Simulation summary

At the r2SCAN+rVV10 level, NiCr<sub>2</sub>Te<sub>2</sub> (Ibam) shows a largest spin moment within a sphere of 3.32 μB and a best other order less best altermagnet of -250 meV per magnetic atom.
Experiment gives MnO (Fm-3m) an ordered moment of 4.58 μB (for Mn). According to r2SCAN+U, rock-salt manganese(II) oxide (Fm-3m) has a largest spin moment within a sphere of 4.25 μB.
At the r2SCAN+U level, Li<sub>6</sub>Np<sub>2</sub>O<sub>7</sub> (P-1) shows a largest spin moment within a sphere of 2.54 μB.
At the r2SCAN level, HfCoNiSn (F-43m) shows a largest spin moment within a sphere of 1.42 μB.